First-principles data

compound  case  theory  remark  result
low-density a-InGaZnO4 (ρ = 5.53 g/cm³)  In atom (bonded to 6 O; 3.96 Å from the defect) at interstitial H (charge -1; as H on metal; nearest metals Zn at 1.7 Å, In at 1.9 Å, Zn at 2.9 Å, In at 2.9 Å and In at 3.4 Å)  r²SCAN  such values missed their lab check, which had only other elements; a learned potential made the glass; usually not the lowest form at this charge; the sign means little, as η is near 1  ¹¹⁵In quadrupolar coupling constant C_Q -145 MHz; η (EFG) 0.95
amorphous In-Ga-Zn-O (In:Ga:Zn = 2:3:1)  In atom (with a share of the trapped electrons; neighbours O at 2.16, 2.17, 2.23 and 2.27 Å; nearest metal Ga at 2.75 Å; 1.75 Å from the defect) at an O vacancy (charge 0; the missing O was bonded to 2 In, 1 Ga and 1 Zn; nearest metals Ga at 1.6 Å, In at 1.7 Å, Zn at 2.1 Å, In at 2.5 Å and In at 3.5 Å)  LAK on r2SCAN geometries  such values missed their lab check, which had only other elements; a learned potential made the glass  ¹¹⁵In quadrupolar coupling constant C_Q 257 MHz; η (EFG) 0.39
amorphous In-Ga-Zn oxide (In:Ga:Zn = 4:2:3)  In atom (bonded to 5 O; 3.88 Å from the defect) at interstitial H (charge -1; as a hydroxyl; nearest metals Zn at 2.5 Å, In at 2.5 Å, In at 2.5 Å, In at 2.7 Å and Zn at 2.9 Å)  LAK on r2SCAN geometries  such values missed their lab check, which had only other elements; a learned potential made the glass; it may ionize in a larger cell; metals trap two of the electrons, and in HSE06 such forms are almost never as stable as charge +1  ¹¹⁵In quadrupolar coupling constant C_Q 217 MHz
amorphous InZnO_x (In/Zn = 5/1)  In atom (bonded to 5 O at 2.02 to 2.29 Å), no defects, quench #2  HSE06 on r2SCAN geometries  such values missed their lab check, which had only other elements; a learned potential made the glass  ¹¹⁵In quadrupolar coupling constant C_Q -439 MHz
amorphous InZnO_x (In/Zn = 1/2)  In atom (bonded to 7 O; to 6 O without the defect; 2.81 Å from the defect) at interstitial H (charge -1; as a hydroxyl; nearest metals Zn at 2.4 Å, Zn at 2.5 Å, In at 2.6 Å, In at 2.6 Å and In at 2.8 Å)  LAK on r2SCAN geometries  such values missed their lab check, which had only other elements; a learned potential made the glass; it may ionize in a larger cell; metals trap two of the electrons, and in HSE06 such forms are almost never as stable as charge +1; includes a lasting rearrangement of the glass  ¹¹⁵In quadrupolar coupling constant C_Q 162 MHz
amorphous In-Zn oxide (In:Zn = 2:1)  In atom (with a share of the trapped electrons; neighbours O at 2.19, 2.20, 2.30, 2.32 and 2.32 Å; nearest metal In at 3.04 Å; 2.42 Å from the defect) at interstitial H (charge -1; as a hydroxyl; nearest metals In at 2.3 Å, Zn at 2.3 Å, In at 2.4 Å, In at 2.5 Å and In at 2.9 Å)  r²SCAN  such values missed their lab check, which had only other elements; a learned potential made the glass; it may ionize in a larger cell; metals trap two of the electrons, and in HSE06 such forms are almost never as stable as charge +1; includes a lasting rearrangement of the glass; the sign means little, as η is near 1  ¹¹⁵In quadrupolar coupling constant C_Q 152 MHz; η (EFG) 0.81
amorphous In-Ga-Zn oxide (In:Ga:Zn = 3:1:2)  In atom (neighbours O at 2.08, 2.16, 2.16 and 2.29 Å; H at 1.79 Å; nearest metal In at 2.99 Å; 1.79 Å from the defect) at interstitial H (charge -1; as H on metal; nearest metals In at 1.8 Å, In at 2.1 Å, Zn at 2.6 Å, Ga at 3.1 Å and In at 3.2 Å)  LAK on r2SCAN geometries  such values missed their lab check, which had only other elements; a learned potential made the glass; usually not the lowest form at this charge  ¹¹⁵In quadrupolar coupling constant C_Q -204 MHz; η (EFG) 0.55
amorphous In-Ga-Zn-O (In:Ga:Zn = 3:1:1)  In atom (bonded to 6 O at 2.09 to 2.54 Å), no defects, quench #3  r2SCAN with semicore states  such values missed their lab check, which had only other elements; a learned potential made the glass  ¹¹⁵In quadrupolar coupling constant C_Q -236 MHz